HSE predicts that the point defect N(O) in anatase titanium(IV) oxide (net spin moment: 1 μB for charge 0, 0 μB for charge -1) (remark: one charge is never the lowest (negative U); the host also self-traps holes; such barriers missed their lab check, and real ones can be far lower) has a classical hole-capture energy barrier from the crossing of the configuration-coordinate curves, initial charge -1 of 0.09 eV and an Eb (Marcus), hole capture, q = -1 of 0.07 eV.
HSE predicts that the point defect Rh(Hf) in hafnium zirconate [Pc] (net spin moment: 0 μB for charge -1, 1 μB for charge -2) (remark: from an extrapolated curve; such barriers missed their lab check, and real ones can be far lower) has a classical electron-capture energy barrier from the crossing of the configuration-coordinate curves, initial charge -1 of 0.05 eV.
HSE gives the O(i)–C(i) center in 4H-carborundum [P6_3mc] (net spin moment: 0 μB for charge +2, 1 μB for charge +1) (remark: such barriers missed their lab check, and real ones can be far lower) a classical electron-capture energy barrier from the crossing of the configuration-coordinate curves, initial charge +2 of 1.81 eV, a Marcus activation energy for electron capture by the defect in charge state +2 of 1.43 eV, a classical hole-capture energy barrier from the crossing of the configuration-coordinate curves, initial charge +1 of 0.30 eV and an Eb (Marcus), hole capture, q = +1 of 0.29 eV.
HSE gives C on O's site in monoclinic ZrO2 [P21/c] (on the O site with 3 Zr neighbours at a mean 2.09 Å, net spin 1 μB at charge +5 and 0 μB at charge +4, in a metastable form at charge +5) (remark: it has rearranged away from the named sites; one charge is never the lowest (negative U); one vibration describes it poorly; the host also self-traps holes; such barriers missed their lab check, and real ones can be far lower) a classical hole-capture energy barrier from the crossing of the configuration-coordinate curves, initial charge +4 of 0.15 eV and an Eb (Marcus), hole capture, q = +4 of 0.03 eV.